First-principles data

YbZr2H7 (ytterbium zirconium hydride) (I4mm, #107) was studied in DFT (r2SCAN), where its mean imaginary part of the interband dielectric function from 800 to 2500 nm equals 27.

Ba2YCu2InO7 (P4/mmm, #123) was studied in DFT (r2SCAN), where its m* of holes parallel to the (001) plane equals 0.35 m_0.